Simulation summary

compound & system & theory & remark & result \\
\hline
amorphous SiO$_2$ surface with an OH density of 4.1 nm⁻² & reaction Ru(tmm)(CO)3 → Ru(tmm)(CO)2* + CO (Ru(tmm)(CO)3 = tricarbonyl(trimethylenemethane)ruthenium) at a full inhibitor layer of (dimethylamino)dimethyl(octyl)silane (bound by SiMe2(nOct)(NMe2) + H* → SiC10H23* + C2H7N; 2.8 per nm²), less one molecule per cell,, 1.45 nm² supercell, gas pressure 10 Pa & transition-state theory on optB88-vdW//r2SCAN+rVV10 & not checked against measurements; an unconfirmed saddle; one patch of a glass that a learned potential made; the reference layer relaxed to a lower form; the slab has a lower form; with estimated vibrations & Arrhenius activation energy at 250 °C, relative to the adsorbed state 1.78 eV; log10 of the forward rate constant from the adsorbed state (s⁻¹) at 250 °C -5.2; decadic logarithm of the reverse reaction rate constant, k in s⁻¹, at 250 °C 9.8; base-10 logarithm of the reactive sticking coefficient, 250 °C -14.7 \\
Cu (111), bare & reaction [C5H7O2]* + Ru(PhEt)(Et-chd) → [C5H7O2]Ru(PhEt)* + Et-chd (Ru(PhEt)(Et-chd) = (1-ethyl-1,4-cyclohexadiene)(ethylbenzene)ruthenium) at a full inhibitor layer of acetylacetone (enol) (bound by Hacac → C5H7O2* + ½ H2; 2.7 per nm²), supercell area of 1.48 nm² & optB88-vdW//r2SCAN+rVV10 & not checked against measurements; from a constrained structure, not a true saddle; the true top may be higher & transition-state energy relative to the separated reactants 0.66 eV; energy barrier with respect to the adsorbed state 1.62 eV \\
TiN (100), bare & reaction [C3H4F3S]* + Ru(EtCp)2 → EtCp* + [C3H4F3S]Ru(EtCp) (Ru(EtCp)2 = bis(ethylcyclopentadienyl)ruthenium) at a full inhibitor layer of CF3C2H4SH (bound by CF3C2H4SH → C3H4SF3* + ½ H2; 5.6 per nm²), less one molecule per cell,, supercell area of 1.78 nm² & optB88-vdW//r2SCAN+rVV10 & not checked against measurements; from a constrained structure, not a true saddle & transition-state energy relative to the separated reactants 5.44 eV; energy barrier with respect to the adsorbed state 6.39 eV \\
NH$_2$/H-terminated Si(100)-(2×1) (one of each per dimer, all NH$_2$ on the same side of the dimer row) & reaction N-H* + HfCp(NMe2)3 → N-Hf(C5H5)(NMe2)2* + HNMe2 (HfCp(NMe2)3 = (cyclopentadienyl)tris(dimethylamido)hafnium), supercell area of 1.18 nm² & rev-vdW-DF2//r2SCAN+rVV10 & r2SCAN+rVV10 missed its lab check on barriers & energy barrier with respect to the adsorbed state 0.55 eV; transition-state energy relative to the separated reactants -0.11 eV \\
($\bar{1}$11) facet of monoclinic HfO$_2$ bearing 2.3 terminal and 6.9 bridging chlorine atoms per square nanometer & reaction Cl* + Hf(MeCp)2Me(OMe) → OMe* + Hf(MeCp)2MeCl (Hf(MeCp)2Me(OMe) = methoxo(methyl)bis(methylcyclopentadienyl)hafnium), 1.31 nm² supercell, gas pressure 10 Pa & transition-state theory on rev-vdW-DF2//r2SCAN+rVV10 & this method missed its lab check on sticking probabilities; includes the strain of a crowded layer; with estimated vibrations & log10 of the net rate per site in s⁻¹ at 150 °C, for this reaction in the absence of competing ones -19.3; log10 of the net rate per site in s⁻¹ at 250 °C, for this reaction in the absence of competing ones -16.5; log10 of the net rate per site in s⁻¹ at 350 °C, for this reaction in the absence of competing ones -14.5; log10 of the net rate per site in s⁻¹ at 450 °C, for this reaction in the absence of competing ones -13.0 \\
W (110), bare & reaction Mo(NtBu)2(NMe2)2 → Mo(NtBu)2(NMe2)* + NMe2* (Mo(NtBu)2(NMe2)2 = bis(tert-butylimido)bis(dimethylamido)molybdenum) at a full inhibitor layer of butanethiol (bound by BuSH → C4H9S* + ½ H2; 6.1 per nm²), less one molecule per cell,, supercell area of 1.48 nm² & r2SCAN+rVV10 & not checked against measurements; a surface atom is drawn up, over an unknown barrier; from a constrained structure, not a true saddle; the reference layer relaxed to a lower form & transition-state energy relative to the separated reactants 5.76 eV; energy barrier with respect to the adsorbed state 6.52 eV; change in transition-state energy due to the inhibitor (inhibited − uninhibited, most favorable site on each) 11.20 eV \\
clean CoSi$_2$(111) terminated by a Si-Co-Si trilayer & reaction MoCl5 → MoCl4* + Cl* at a full inhibitor layer of (dimethylamino)trimethylsilane (bound by SiMe3(NMe2) → SiC5H14N* + H*; 2.7 per nm²), supercell area of 1.10 nm² & optB88-vdW//r2SCAN+rVV10 & not checked against measurements; includes a rearrangement of the surface; other bonds change too; the inhibitors move aside, over an unknown barrier & ΔE$_r$ for forming the adsorbed products from the non-interacting reactants -1.99 eV \\
hydroxylated m-ZrO$_2$($\bar{1}$11) with 4.5 bridging OH/nm² & reaction O-H* + Ru(tmm)(CO)3 → O-Ru(CO)3(tmm·H)* (Ru(tmm)(CO)3 = tricarbonyl(trimethylenemethane)ruthenium) at a full inhibitor layer of ethanol (bound by EtOH + OH* → C2H5O* + H2O; 4.5 per nm²), less one molecule per cell,, supercell area of 1.33 nm² & rev-vdW-DF2//r2SCAN+rVV10 & not checked against measurements; other bonds change too & ΔE$_r$ for forming the adsorbed products from the non-interacting reactants -0.74 eV \\
bare Mo(110) & MoO2Cl2 adsorbed on a full inhibitor layer of pyridine (bound by pyridine → C5H4N* + ½ H2; 4.6 per nm²), 1.54 nm² cell & r2SCAN+rVV10 & not checked against measurements; it binds more strongly between the inhibitors; the adsorbed precursor is ionized, so this holds only at about one per cell & adsorption energy for molecular (undissociated) adsorption, negative if favorable -1.30 eV \\
bare Ru(0001) vs. amorphous SiO$_2$ at an F density of 4.1 nm⁻² & initial uptake of (1-ethyl-1,4-cyclohexadiene)(ethylbenzene)ruthenium with no inhibitor, P$_{prec}$ = 10 Pa & transition-state theory on optB88-vdW//r2SCAN+rVV10 (no better than guessing on published processes) & r2SCAN+rVV10 missed its lab check on sticking probabilities; first steps on ideal surfaces, not a film's selectivity; one patch of a glass that a learned potential made; the slab has a lower form; this approach missed its lab check on selectivity; uptake on Ru(0001) may be too high; uptake on fluorinated SiO2 is rough & base-10 logarithm of the ratio of the uptake rate on Ru(0001) to that on fluorinated SiO$_2$ at 150 °C 30.2; base-10 logarithm of the ratio of the uptake rate on Ru(0001) to that on fluorinated SiO$_2$ at 250 °C 24.1; base-10 logarithm of the ratio of the uptake rate on Ru(0001) to that on fluorinated SiO$_2$ at 350 °C 20.0 \\
NiAl (110), bare & MoOCl4 adsorbed, supercell area of 0.92 nm² & rev-vdW-DF2//r2SCAN+rVV10 & not checked against measurements & adsorption energy for molecular (undissociated) adsorption, negative if favorable -2.77 eV \\
Ru (0001), bare & reaction [C4H10O3Si]H* + Hf(NMe2)4 → [C4H10O3Si]Hf(NMe2)3* + HNMe2 (Hf(NMe2)4 = tetrakis(dimethylamido)hafnium) at a full inhibitor layer of butyltrihydroxysilane (bound by Si(nBu)(OH)3 → SiC4H11O3* + ½ H2; 5.1 per nm²), less one molecule per cell,, supercell area of 1.57 nm² & r2SCAN+rVV10 & the reference layer relaxed to a lower form & d$_{TS}$(H–N), reacting atoms 1.14 Å; d$_{TS}$(Hf–O), reacting atoms 3.16 Å; d$_{TS}$(O–H), reacting atoms 1.37 Å; d$_{TS}$(Hf–N), reacting atoms 2.20 Å \\